Calculated properties

formula; case; method; remark; average bond length for the stretching mode [angstrom]
Si(100)-(2×1) with coadsorbed OH and H (one pair per dimer, all OH along one edge of the dimer row); band of the O-H stretch of OH bonded to Si (one mode per cell) at the reacting site after the step O-H* + HfCl4 → O-HfCl3* + HCl, 1.2 nm² per periodic cell; rev-vdW-DF2; the product may have lower forms; 0.974
α-cristobalite SiO2(101) surface with 4.9 single silanol groups per nm²; "band of the Si-O stretch of O bonded to Hf and Si (mixed with the Hf-O stretch of O bonded to Hf and Si; one mode per cell) at the reacting site after the step Hf-O-H* + ZrCl4 → Hf-O-ZrCl3* + HCl (earlier: HfCl4 binds at O-H and loses Cl as HCl, then H2O replaces the grafted group's Cl with OH, releasing HCl (three times)), 1.6 nm² per periodic cell"; rev-vdW-DF2; the product may have lower forms; 1.630